Computed values

Crystal; Space group; Case; Functional; Remark; Result
Sr5SnSe6; C2/m, No. 12; -; DFT (PBEsol); -; "G_VRH 27.81 GPa; Young's modulus (Voigt–Reuss–Hill average) 69.68 GPa; polycrystalline Poisson's ratio ν (Hill average) 0.253; longitudinal wave velocity of the polycrystalline aggregate 4.164 km/s; polycrystalline transverse sound velocity 2.395 km/s"
Ag9Cu9Al17In; R3m, No. 160; -; HSE06 hybrid DFT; -; density of states within about 0.4 eV of the Fermi energy 0.243 states/eV per atom
BaSrW2O8 (100); I-4m2, No. 119; 7.8 Å thick layer; r2SCAN meta-GGA; -; ionization potential 7.52 eV
3C-Ag (311); -; 12.2 Å thick layer; SCC-DFTB (tight binding); -; density of states within about 0.2 eV of the Fermi energy 0.328 states/eV per atom
Fe2Pd8Ag; -; (100)-cut slab, thickness: approx. 13 Å, indexing: ordered cell, substitution: Mn for outermost Fe; HSE06 hybrid DFT; -; "density of states within about 0.2 eV of the Fermi energy 0.359 states/eV per atom; electron spin polarization in an energy window around EF -34.91 %; highest spin magnetic moment among all atomic sites 4.475 μB"
MgYPt2; Fm-3m, No. 225; -; SevenNet-l3i5 (machine-learned potential); -; V/N 19.2 A^3/atom
AA-stacked graphite (C); -; neutral H_i, supercell size: 72 atoms; r2SCAN+rVV10; -; "M_tot per cell 0.999 μB; highest spin magnetic moment among all atomic sites 0.373 μB"
SrCl4; P-1; (100) surface, 10.2 Å film; PBEsol+D3(BJ); -; theoretical smallest direct gap 2.450 eV
Y2ZrZn3 (10-10); P-3m1, No. 164; 16.8 Å thick layer; DFT (PBEsol); -; workfunction 3.15 eV
CaY2Au3 (101); P4/mmm, No. 123; 10.1 Å thick layer; HSE12s+SOC; -; workfunction 3.40 eV
ZnGe2O5; C2/c, No. 15; -; r2SCAN meta-GGA; -; average electron effective mass 0.28 mₑ
Mg4Pd2GaAl; P-6m2, No. 187; Au_Pd (next to 3 Al and 8 Mg), 1/8 substitution; HSE06 hybrid DFT; doubtful; substitution energy 0.58 eV
Sc2GeSe4; R3m, No. 160; As_Se (site 1 of 4), 1/16 substitution; HSE06 hybrid DFT; -; "theoretical max. energy gap near EF 0.281 eV; theoretical HOMO-LUMO energy gap ΔEHL 0.000 eV"
Mg3Ru2PtSn3; P-62m; -; DFT (PBEsol); -; formation energy from the elements -0.31 eV atom⁻¹
Mg3Sc3Pd2Au; -; (10-10)-cut slab, thickness: approx. 12 Å, indexing: ordered cell, substitution: Ca for outermost Mg; GAM; -; workfunction 3.12 eV
AgCoCl3; -; neutral Co vacancy in a sheet, 20-atom cell; HSE06 hybrid DFT; "not the ground state; doubtful"; ionization potential 7.37 eV
BaCaPb; Pnma; (100) surface, 8.8 Å film; HSE06 hybrid DFT; doubtful: it includes the strain energy of another functional's geometry; surface energy 0.80 J m-2
Y6S3Te2Se4; P1, No. 1; -; GW (G0W0@r2SCAN); -; theoretical band-gap energy 2.86 eV
Ca2PtPd3Al4; P-4m2; neutral Al vacancy (site 3 of 3), 30-atom cell; r2SCAN meta-GGA; -; density of states within about 0.4 eV of the Fermi energy 0.418 states/eV per atom
Cu5In (100); Cmmm, No. 65; 3.8 Å thick layer; HSE06 hybrid DFT; doubtful: it includes the strain energy of another functional's geometry; surface energy 1.16 J m-2
BaMgAsH; P3m1, No. 156; Ge_As, 1/9 substitution; r2SCAN+D3(BJ); -; substitution energy 2.26 eV
Co2Pd2Ni3 (110); Imm2, No. 44; 10.4 Å thick layer; SOGGA; -; workfunction 5.03 eV
In3Ga2AsNSb3; P1, No. 1; -; r2SCAN meta-GGA; -; mean nearest-neighbour distance of As 2.449 Å
CoPd8; I4/mmm, No. 139; -; DFT (PBEsol); -; magnetic moment per atom 0.54 μB/atom